DFT results

PBEsol (partly with r²SCAN force constants) + T-matrix and Boltzmann transport predicts that a Bi_{P} center in ZB InP (neutral, 1e20 defects/cm³, 300 K, relaxation-time approximation) (remark: the same calculation in r2SCAN missed its lab check) has a 50% accumulation frequency of the lattice thermal conductivity of 1.5 THz and a phonon mean free path ℓ at which the normalised accumulated κ is 50% of 220 nm. HSE06 (partly with r²SCAN force constants) + T-matrix and Boltzmann transport predicts that an As_{i} center in BN in #216 (charge -1, no free-carrier scattering, 1e20 defects/cm³, 300 K, relaxation-time approximation) (remark: the same calculation in r2SCAN missed its lab check on dopants that give free carriers; the defect's scattering is probably a little low; from a small supercell, whose images affect the defect strongly) has a 50% accumulation frequency of the lattice thermal conductivity of 5.2 THz and a phonon mean free path ℓ at which the normalised accumulated κ is 50% of 350 nm. PBEsol (partly with r²SCAN force constants) + T-matrix and Boltzmann transport gives a Ti_{C} center in 4H-SiC in #186 (4H polytype, hexagonal (h) C site, charge +2, Ti relaxed off the site, like an interstitial beside a vacancy, no free-carrier scattering, 1e20 defects/cm³, 300 K, relaxation-time approximation) (remark: the same calculation in r2SCAN missed its lab check on dopants that give free carriers; the defect's scattering is probably a little low; from a small supercell, whose images affect the defect strongly) a 50% accumulation frequency of the lattice thermal conductivity of 2.3 THz and a phonon mean free path ℓ at which the normalised accumulated κ is 50% of 1900 nm. HSE06 (partly with r²SCAN force constants) + T-matrix and Boltzmann transport predicts that a P_{O} center in ZnInGaO4 in #160 (ordered model, (3 Ga + 1 Zn)-coordinated O site, charge +1, P relaxed off the site, no free-carrier scattering, 1e20 defects/cm³, 300 K, relaxation-time approximation) (remark: the same calculation in r2SCAN missed its lab check on dopants that give free carriers; the defect's scattering is probably a little low; the real, disordered material conducts heat much less well) has a 50% accumulation frequency of the lattice thermal conductivity of 1.3 THz and a phonon mean free path ℓ at which the normalised accumulated κ is 50% of 260 nm. PBEsol (partly with r²SCAN force constants) + T-matrix and Boltzmann transport gives a Cl_{C} center in cubic diamond (C) (charge -1, 2 unpaired electrons, no free-carrier scattering, 1e20 defects/cm³, 300 K, relaxation-time approximation) (remark: the same calculation in r2SCAN missed its lab check on dopants that give free carriers; leaves out scattering by the defect's spin or reorientation; from a small supercell, whose images affect the defect strongly; the force constants are rough) a 50% accumulation frequency of the lattice thermal conductivity of 4.6 THz and a phonon mean free path ℓ at which the normalised accumulated κ is 50% of 2100 nm. PBEsol (partly with r²SCAN force constants) + T-matrix and Boltzmann transport predicts that a Pb_{Al} center in α-Al2O3 in #167 (charge +1, no free-carrier scattering, 1e20 defects/cm³, 300 K, relaxation-time approximation) (remark: the same calculation in r2SCAN missed its lab check on dopants that give free carriers; the defect's scattering is probably a little low; may not be converged in the phonon mesh) has a 50% accumulation frequency of the lattice thermal conductivity of 5.5 THz and a phonon mean free path ℓ at which the normalised accumulated κ is 50% of 24 nm. PBEsol (partly with r²SCAN force constants) + T-matrix and Boltzmann transport gives a Na_{i} center in cubic BAs in #216 (charge +1, no free-carrier scattering, 1e20 defects/cm³, 300 K, relaxation-time approximation) (remark: the same calculation in r2SCAN missed its lab check on dopants that give free carriers) a 50% accumulation frequency of the lattice thermal conductivity of 2.9 THz and a phonon mean free path ℓ at which the normalised accumulated κ is 50% of 540 nm. HSE06 (partly with r²SCAN force constants) + T-matrix and Boltzmann transport predicts that an O_{i} center in wurtzite AlN in #186 (charge +1, 1 unpaired electron, no free-carrier scattering, 1e20 defects/cm³, 300 K, relaxation-time approximation) (remark: the same calculation in r2SCAN missed its lab check on dopants that give free carriers; the defect's scattering is probably a little low; leaves out scattering by the defect's spin or reorientation) has a 50% accumulation frequency of the lattice thermal conductivity of 3.4 THz and a phonon mean free path ℓ at which the normalised accumulated κ is 50% of 590 nm. r²SCAN + T-matrix and Boltzmann transport predicts that a Li_{Al} center in zinc-blende AlAs (charge -2, no free-carrier scattering, 1e20 defects/cm³, 300 K, relaxation-time approximation) (remark: this method missed its lab check on dopants that give free carriers; the defect's scattering is probably a little low; the change in the bonds probably reaches beyond the atoms calculated) has a 50% accumulation frequency of the lattice thermal conductivity of 1.6 THz and a phonon mean free path ℓ at which the normalised accumulated κ is 50% of 380 nm. HSE06 (partly with r²SCAN force constants) + T-matrix and Boltzmann transport predicts that a Cl_{P} center in zinc-blende BP in #216 (charge +2, no free-carrier scattering, 1e20 defects/cm³, 300 K, relaxation-time approximation) (remark: the same calculation in r2SCAN missed its lab check on dopants that give free carriers; from a small supercell, whose images affect the defect strongly) has a 50% accumulation frequency of the lattice thermal conductivity of 3.3 THz and a phonon mean free path ℓ at which the normalised accumulated κ is 50% of 430 nm. PBEsol (partly with r²SCAN force constants) + T-matrix and Boltzmann transport predicts that a Zr_{Ga} center in β-Ga2O3 in #12 (octahedral Ga site, charge +1, no free-carrier scattering, 1e20 defects/cm³, 300 K, relaxation-time approximation) (remark: the same calculation in r2SCAN missed its lab check on dopants that give free carriers; the defect's scattering is probably a little low) has a 50% accumulation frequency of the lattice thermal conductivity of 2.0 THz and a phonon mean free path ℓ at which the normalised accumulated κ is 50% of 66 nm. PBEsol (partly with r²SCAN force constants) + T-matrix and Boltzmann transport gives Hf on In's site in zinc-blende InAs in F-43m (charge +1, no free-carrier scattering, 1e20 defects/cm³, 300 K, relaxation-time approximation) (remark: the same calculation in r2SCAN missed its lab check on dopants that give free carriers; the defect's scattering is probably a little low; the host's gap nearly or wholly closes in this functional) a 50% accumulation frequency of the lattice thermal conductivity of 0.88 THz and a phonon mean free path ℓ at which the normalised accumulated κ is 50% of 260 nm.